DFT results

[DFT (PBEsol)] trigonal SrZnBiH(11-20) [P3m1, trigonal], 13.5 Å slab: electron affinity = 3.06 eV
[DFT (r2SCAN)] orthorhombic Cr2CoC(100) [Pnma, orthorhombic], 7.7 Å slab (remark: doubtful): average DOS within approximately ±0.2 eV of the Fermi level = 0.847 states/eV per atom, spin polarisation near the Fermi level = -1.53 %, largest local magnetic moment (spin contribution) = 2.470 μ_B
[DFT (PBEsol)] LaAu6 [C2/c], (100) surface, 7.7 Å film: workfunction = 4.74 eV
[DFT (r2SCAN)] tetragonal VPt12Au3 [P4/mmm, tetragonal], neutral point defect Va_Pt (site 1 of 5), cell size N_atoms = 32: average nearest-neighbor outward relaxation at the defect site = -0.074 Å, maximum host-atom displacement = 0.115 Å